compound, space group, system, functional, result
PbThI₆, P-31c, point defect Hᵢ, "r²SCAN+rVV10, against HSE06's band edges", "defect's donor level, below the conduction-band bottom 2.24 eV; defect's acceptor level, above the valence-band top 1.62 eV; defect's deepest level, from the nearer band edge 1.62 eV; formation energy of interstitial H⁺ at the valence-band top, from H2 gas 0.38 eV"
AgCuBeSiTe₄, I-4, point defect Hᵢ, "r²SCAN, against HSE06's band edges", "defect's donor level, below the conduction-band bottom 1.13 eV; defect's acceptor level, above the valence-band top 0.63 eV; defect's deepest level, from the nearer band edge 0.63 eV; formation energy of interstitial H⁺ at the valence-band top 1.23 eV"
ZnIn2TiN4, Pmn21, Mg on In's site, "r²SCAN, against HSE06's band edges", "defect's donor level, below the conduction-band bottom 2.33 eV; dopant acceptor level above the valence-band top 0.37 eV; defect's deepest level, from the nearer band edge 0.37 eV"
Sc₃TiRh₄SbTe₃, P-43m, point defect Hᵢ, "r²SCAN+rVV10, against HSE06's band edges", "defect's donor level, below the conduction-band bottom 0.67 eV; defect's acceptor level, above the valence-band top 0.55 eV; defect's deepest level, from the nearer band edge 0.55 eV; formation energy of interstitial H⁺ at the valence-band top 1.36 eV"
Sr₃Ga₃Ge₂TaO₁₄, P321, point defect Hᵢ, "r²SCAN, against HSE06's band edges", "defect's donor level, below the conduction-band bottom 1.27 eV; defect's acceptor level, above the valence-band top 4.10 eV; defect's deepest level, from the nearer band edge 1.27 eV; formation energy of interstitial H⁺ at the valence-band top, from H2 gas -2.26 eV"
wolframite-type MgWO4, P2/c, interstitial H, "r²SCAN, against HSE06's band edges", "defect's donor level, below the conduction-band bottom 1.04 eV; defect's deepest level, from the nearer band edge 1.04 eV; formation energy of interstitial H⁺ at the valence-band top, from H2 gas -2.59 eV"
Al₃SbTe₂, P3m1, point defect Hᵢ, "r²SCAN+rVV10, against HSE06's band edges", "defect's donor level, below the conduction-band bottom 0.76 eV; defect's acceptor level, above the valence-band top 0.52 eV; defect's deepest level, from the nearer band edge 0.52 eV; formation energy of interstitial H⁺ at the valence-band top 0.44 eV"
Ag₂Te₄O₁₁, P-1, point defect N_O, "r²SCAN, against HSE06's band edges", "defect's donor level, below the conduction-band bottom 2.46 eV; defect's acceptor level, above the valence-band top 1.32 eV; defect's deepest level, from the nearer band edge 1.32 eV"